* CH3CH(CH2)CH3 dissociation step Al(CH3CH(CH2)CH3)3* → Al(CH3CH(CH2)CH3)2* + CH3CH(CH2)CH3* on Al/Ni-terminated NiAl(110), Cl precoverage 6.1 nm⁻², in-plane cell area 1.64 nm²: harmonic transition-state theory on rev-vdW-DF2 (remark: this method missed its lab check on clean surfaces' barriers; the layer rearranges into a higher form than its reference, and a lower one may exist; an adsorbed state may be short-lived; it may split as it lands; the saddle has no imaginary mode on a rigid slab; the search may have missed a lower arrangement of the layer; the saddle is mainly another motion than the bond's breaking; may be too fast, as any rise to the separated fragments isn't counted) log10 of the forward rate coefficient in s⁻¹ at 200 °C 8.0, log10 of the forward rate coefficient in s⁻¹ at 300 °C 8.7, log10 of the forward rate coefficient in s⁻¹ at 400 °C 9.2